{"formula": "hexagonal CaCo5", "sg": "P6/mmm", "xc": "DFT (r2SCAN)", "cell length a [Å]": 5.040, "unit-cell edge length c [Å]": 3.836}
{"formula": "monoclinic Ga4PAsSb2", "sg": "Cm", "xc": "DFT (r2SCAN)", "cell length a [Å]": 13.68, "length of lattice vector b [Å]": 4.137, "unit-cell edge length c [Å]": 14.32}
{"formula": "hexagonal Co2Al5", "sg": "P6_3/mmc", "case": "Ga-for-Al substitution (next to 10 Al and 3 Co), 1 in 20", "xc": "DFT (r2SCAN)", "cell length a [Å]": 7.610, "unit-cell edge length c [Å]": 7.523, "mean dopant–neighbour distance over the 13 closest atoms [Å]": 2.797, "ΔV_atom/V_atom [%]": 0.039}
{"formula": "tetragonal FeCoAl2", "sg": "P4/mmm", "case": "Zn-for-Al substitution, 1 in 16", "xc": "DFT (PBEsol)", "cell length a [Å]": 2.830, "unit-cell edge length c [Å]": 5.684, "mean dopant–neighbour distance over the 8 closest atoms [Å]": 2.446, "ΔV_atom/V_atom [%]": 0.128}
{"formula": "trigonal CaAu2AgAl2", "sg": "P-3m1", "xc": "DFT (r2SCAN)", "cell length a [Å]": 4.416, "unit-cell edge length c [Å]": 7.016, "mass per unit volume [g/cc]": 8.350, "⟨dNN⟩ [Å]": 2.721, "shortest nearest-neighbor distance [Å]": 2.566}
{"formula": "ScAgCuIn", "sg": "F-43m", "xc": "DFT (r2SCAN)", "cell length a [Å]": 6.566, "mass per unit volume [g/cc]": 7.771, "⟨dNN⟩ [Å]": 2.843, "shortest nearest-neighbor distance [Å]": 2.843}
{"formula": "monoclinic Mg2IrZn2", "sg": "C2/c", "xc": "DFT (r2SCAN)", "cell length a [Å]": 9.697, "length of lattice vector b [Å]": 4.842, "unit-cell edge length c [Å]": 7.053}
{"formula": "rhombohedral KZrTe2", "sg": "R3m", "xc": "DFT (r2SCAN)", "cell length a [Å]": 4.154, "unit-cell edge length c [Å]": 25.41, "mass per unit volume [g/cc]": 5.057, "⟨dNN⟩ [Å]": 3.077, "shortest nearest-neighbor distance [Å]": 2.954}